DFT results

ωB97M-V//ωB97X-D3(BJ) predicts that the gas-phase dissociative ionization e⁻ + SiMe(OSiH3) → Si(OSiH3)⁺ + CH3 + 2 e⁻ (remark: not checked against measurements) has a thermochemical threshold Eth(0 K) of 9.28 eV.
B2GP-PLYP-D3(BJ)//ωB97X-D3(BJ) gives the gas-phase dissociative electron attachment e⁻ + P(OMe) → P + OCH3⁻ (remark: not checked against measurements) a thermochemical threshold Eth(0 K) of 1.77 eV.
PBE0-D3(BJ)//ωB97X-D3(BJ) predicts that the gas-phase dissociative electron attachment e⁻ + BH(OEt) → B(OEt) + H⁻ (remark: not checked against measurements) has a thermochemical threshold Eth(0 K) of 1.93 eV.
ωB97M-V//ωB97X-D3(BJ) predicts that the gas-phase ion-pair formation e⁻ + InMe3(py) → InMe2(py)⁺ + CH3⁻ + e⁻ (py: pyridine) (remark: not checked against measurements) has a thermochemical threshold Eth(0 K) of 7.51 eV.
PBE0-D3(BJ)//ωB97X-D3(BJ) predicts that the gas-phase dissociative ionization e⁻ + ZnMe2(OMe2) → ZnMe(OMe2)⁺ + CH3 + 2 e⁻ (remark: not checked against measurements) has a thermochemical threshold Eth(0 K) of 8.31 eV.
B2GP-PLYP-D3(BJ)//ωB97X-D3(BJ) gives the gas-phase dissociative ionization e⁻ + GeCl2(PMe3) → GeCl(PMe3) + Cl⁺ + 2 e⁻ (remark: not checked against measurements) a thermochemical threshold Eth(0 K) of 16.85 eV.
r²SCAN-D4//ωB97X-D3(BJ) gives GeH⁻ formation by dissociative electron capture in gaseous GeH(vinyl) with loss of a C2H3 radical (remark: not checked against measurements) a thermochemical threshold Eth(0 K) of 1.63 eV.
r²SCAN-D4//ωB97X-D3(BJ) gives the polar dissociation of an isolated SeCl(NH2) molecule to Se(NH2)⁺ and Cl⁻ by electron impact (remark: not checked against measurements) a thermochemical threshold Eth(0 K) of 7.64 eV.
PBE0-D3(BJ)//ωB97X-D3(BJ) gives the gas-phase ion-pair formation e⁻ + IrCp(CO)(NCMe) → IrCp(CO)⁻ + MeCN⁺ + e⁻ (NCMe: acetonitrile) (remark: not checked against measurements) a thermochemical threshold Eth(0 K) of 11.95 eV.
B2GP-PLYP-D3(BJ)//ωB97X-D3(BJ) predicts that the gas-phase ion-pair formation e⁻ + Me-amd → CH3NC(CH3)NCH2⁺ + H⁻ + e⁻ (parent molecule: the neutral radical of the N,N'-dimethylacetamidinato ligand) (remark: not checked against measurements) has a thermochemical threshold Eth(0 K) of 9.44 eV.
PBE0-D3(BJ)//ωB97X-D3(BJ) predicts that the gas-phase dissociative electron attachment e⁻ + GaMePh → GaPh + CH3⁻ (remark: not checked against measurements) has a thermochemical threshold Eth(0 K) of 1.51 eV.
B2GP-PLYP-D3(BJ)//ωB97X-D3(BJ) gives the gas-phase dissociative electron attachment e⁻ + SnEt3Cl → SnEt3⁻ + Cl (remark: not checked against measurements) a thermochemical threshold Eth(0 K) of 2.67 eV.
ωB97M-V//ωB97X-D3(BJ) gives the gas-phase dissociative ionization e⁻ + AlCl(OtBu) → Al(OtBu)⁺ + Cl + 2 e⁻ (remark: not checked against measurements) a thermochemical threshold Eth(0 K) of 11.44 eV.
ωB97M-V//ωB97X-D3(BJ) gives the gas-phase dissociative electron attachment e⁻ + NEtMe → C2H5⁻ + NMe (parent molecule: ethylmethylaminyl radical) (remark: not checked against measurements) a thermochemical threshold Eth(0 K) of 3.34 eV.
ωB97M-V//ωB97X-D3(BJ) gives the gas-phase ion-pair formation e⁻ + AlH2(NMe2) → AlH(NMe2)⁺ + H⁻ + e⁻ (remark: not checked against measurements) a thermochemical threshold Eth(0 K) of 9.50 eV.
ωB97M-V//ωB97X-D3(BJ) gives the gas-phase dissociative electron attachment e⁻ + AlH(OiPr) → AlH + OiPr⁻ (remark: not checked against measurements) a thermochemical threshold Eth(0 K) of 1.59 eV.
ωB97M-V//ωB97X-D3(BJ) predicts that the polar dissociation of an isolated Mo(CO)3(PF3) molecule to Mo(CO)3⁺ and PF3⁻ by electron impact (remark: not checked against measurements; far from the other functionals) has a thermochemical threshold Eth(0 K) of 9.48 eV.
ωB97M-V//ωB97X-D3(BJ) predicts that the gas-phase dissociative ionization e⁻ + SiCl2(OtBu) → SiCl(OtBu) + Cl⁺ + 2 e⁻ (remark: not checked against measurements) has a thermochemical threshold Eth(0 K) of 15.60 eV.
CCSD(T)//ωB97X-D3(BJ) gives the gas-phase dissociative ionization e⁻ + BCl2(NMe2) → BCl(NMe2)⁺ + Cl + 2 e⁻ (remark: not checked against measurements) a thermochemical threshold Eth(0 K) of 11.55 eV.
r²SCAN-D4//ωB97X-D3(BJ) gives the fragmentation of gaseous B(SiCl3)Cl2 into BCl2 and SiCl3⁻ upon electron capture (remark: not checked against measurements) a thermochemical threshold Eth(0 K) of 0.71 eV.
CCSD(T)//ωB97X-D3(BJ) predicts that the gas-phase dissociative ionization e⁻ + SnMe2(NH2) → SnMe(NH2) + CH3⁺ + 2 e⁻ (remark: not checked against measurements) has a thermochemical threshold Eth(0 K) of 11.00 eV.
ωB97M-V//ωB97X-D3(BJ) predicts that the gas-phase dissociative electron attachment e⁻ + Ti(MeCp)Cl3 → Ti(MeCp)Cl2⁻ + Cl (remark: not checked against measurements) has a thermochemical threshold Eth(0 K) of 1.92 eV.
CCSD(T)//ωB97X-D3(BJ) predicts that the gas-phase ion-pair formation e⁻ + GaMe(SH) → GaMe⁺ + SH⁻ + e⁻ (remark: not checked against measurements) has a thermochemical threshold Eth(0 K) of 7.62 eV.
B2GP-PLYP-D3(BJ)//ωB97X-D3(BJ) gives the gas-phase dissociative electron attachment e⁻ + TiCpH → TiH + Cp⁻ (remark: not checked against measurements) a thermochemical threshold Eth(0 K) of 2.66 eV.